DFT results

| formula | symmetry | functional | closest atom–atom distance [Å] |
|---|---|---|---|
| monoclinic WP2 | - | r2SCAN meta-GGA | 2.190 |
| CsCl2 | C2/m | DFT (PBEsol) | 2.181 |
| CdZn2S3 | Cc | r2SCAN meta-GGA | 2.324 |
| Ca2Ni3O8 | C2/m | HSE06 hybrid DFT | 1.826 |
| ordered Sn0.4Ge0.6S0.4Se0.6 | Cm | DFT (PBEsol) | 2.501 |
| Ta4WC5 | C2/m | r2SCAN meta-GGA | 2.176 |
| PdNi2Sn4 | C2/m | r2SCAN meta-GGA | 2.653 |
| Fe2Pt2Pd5 | C2/m | DFT (PBEsol) | 2.656 |
| Nb10C7 | C2/m | DFT (PBEsol) | 2.102 |
| Zr2AlSi2 | C2/c | r2SCAN meta-GGA | 2.399 |
| Sm2OS2 | P2_1/c | DFT (PBEsol) | 2.261 |
| Sr2CaIn2As4 | C2/m | DFT (PBEsol) | 2.602 |
| Ca3Ag2F8 | P2/m | HSE06 hybrid DFT | 2.232 |
| AuAgBiSe3 | P2_1/m | DFT (PBEsol) | 2.494 |
| Zr8CN2 | C2/m | r2SCAN meta-GGA | 2.204 |
| Ag4Zn2Ga5 | C2/m | r2SCAN meta-GGA | 2.695 |